Simulation summary

When TiZrSe2Te2 (space group P-3m1, #164) is calculated with rev-vdW-DF2, the N(E) within ~0.4 eV of E_F is 0.443 states/eV per atom.
We ran HSE06 on PdCs2F3Br (space group Amm2, #38) (-0.75% (001) biaxial strain) and found that its longest Pd–neighbour distance in the first coordination sphere is 2.015 Å and its out-of-plane strain ε_⊥ for the (001) orientation is 0.945 %.
We ran MACE-MPA-0 (machine-learned potential) on Fe3ZnS4 (space group P-43m, #215) (remark: not the ground state) and found that its atomic volume is 18 Å³ per atom.
When Rh2MgS4 (space group Fd-3m, #227) (constrained to the MnRh2S4 lattice) is calculated with evGW0@r2SCAN, the computed E_g is 1.6 eV.
We ran MACE-MPA-0 (machine-learned potential) on Pd4Zr3Si4 (space group Immm, #71) and found that its atomic volume is 16 Å³ per atom.
We ran rVV10 on C6H18Cr2N12 (space group R-3) (-0.8% uniaxial strain along [1-100]) and found that its maximum atom-resolved spin moment is 2.663 μB, its strain energy E_s is 0.042 meV atom⁻¹ and its stress along the uniaxial loading direction (positive for tension) is -0.177 GPa.
When TiTe3 (space group P21/m, #11) (uniaxial strain ε = +3% along [100]) is calculated with optB88-vdW, the N(E) within ~0.2 eV of E_F is 0.369 states/eV per atom.
When GaIn2Zr3 (space group P4/mmm, #123) is calculated with PET-OMat-S (machine-learned potential), the elastic constant C44 is 72.37 GPa, the Poisson's ratio ν_H in the Hill approximation is 0.295, the longitudinal sound speed in the polycrystalline material is 4.511 km/s, the shear sound speed (polycrystalline) is 2.430 km/s and the Debye temperature from elastic constants is 292.4 K.
We ran r2SCAN+D3(BJ)-ATM+SOC on NbAl4 (space group I4/m) and found that its atomic volume is 16 Å³ per atom.
We ran vdW-DF3-opt1 on NiAu5As (space group P4/mmm, #123) and found that its N(E) within ~0.2 eV of E_F is 0.574 states/eV per atom.
When B5PAs4 (space group R3m, #160) is calculated with SCAN, the CBM effective mass is 0.30 mₑ.
We ran MS0 on K2CaSe2 (space group P-3m1, #164) (-0.8% (10-10) biaxial strain) and found that its strain energy E_s is 0.561 meV atom⁻¹ and its average in-plane stress (σ_xx + σ_yy)/2 (tensile > 0) is -0.298 GPa.